Computed values

CsAg2Te2 [I4/mmm], slab: large by r2SCAN meta-GGA → adsorption energy of COOH calculated with the r²SCAN functional -0.58 eV
NiPSe [Pbca], (001) surface by r2SCAN meta-GGA → adsorption energy of COOH calculated with the r²SCAN functional -0.45 eV, adsorption energy of HCOO calculated with the r²SCAN functional -0.73 eV, COOH adsorption energy minus HCOO adsorption energy with the r2SCAN meta-GGA functional 0.28 eV
VAs2 [I4/mcm], (112) surface, slab: large by r2SCAN meta-GGA → adsorption energy of COOH calculated with the r²SCAN functional -1.54 eV, adsorption energy of HCOO calculated with the r²SCAN functional -2.54 eV, COOH adsorption energy minus HCOO adsorption energy with the r2SCAN meta-GGA functional 1.000 eV
AgSe [Cmcm], (100) surface, slab: large by r2SCAN meta-GGA → adsorption energy of COOH calculated with the r²SCAN functional -0.43 eV, adsorption energy of HCOO calculated with the r²SCAN functional -0.09 eV, COOH adsorption energy minus HCOO adsorption energy with the r2SCAN meta-GGA functional -0.34 eV
NiAg2In6 [P-3m1], (0001) surface, slab: large by r2SCAN meta-GGA → adsorption energy of COOH calculated with the r²SCAN functional -0.34 eV, adsorption energy of HCOO calculated with the r²SCAN functional -1.37 eV, COOH adsorption energy minus HCOO adsorption energy with the r2SCAN meta-GGA functional 1.030 eV
Ag5Ga4Te9 [C2], (100) surface, slab: large by r2SCAN meta-GGA → adsorption energy of COOH calculated with the r²SCAN functional -0.42 eV, adsorption energy of HCOO calculated with the r²SCAN functional -0.94 eV, COOH adsorption energy minus HCOO adsorption energy with the r2SCAN meta-GGA functional 0.52 eV
Sr2Ag7Se6 [P-31m], (11-21) surface, slab: large by r2SCAN meta-GGA → adsorption energy of COOH calculated with the r²SCAN functional -1.23 eV, adsorption energy of HCOO calculated with the r²SCAN functional -2.03 eV, COOH adsorption energy minus HCOO adsorption energy with the r2SCAN meta-GGA functional 0.8 eV
Mn2Fe6N9H [R3m], (0001) surface, slab: large by r2SCAN meta-GGA → adsorption energy of COOH calculated with the r²SCAN functional -1.49 eV